DFT results

Formula  Case  Functional  Remark  Surface excess stress parallel to the cell edge of length 5.01 Å (positive values indicate tension) [N/m]  Surface stress τ transverse to the 5.01 Å unit-cell edge (τ > 0 tensile) [N/m]  Absolute shear surface stress along the 5.01 Å lattice vector [N/m]
isolated slab with 8 metal-atom layers built from bulk ferroelectric Pca21 HfO₂ in the (100) orientation  polar axis c, with 2 × (O replaced by 2 F) on each face per 25 Å² cell  r2SCAN+rVV10  not checked against measurements  0.41  -0.57  0.73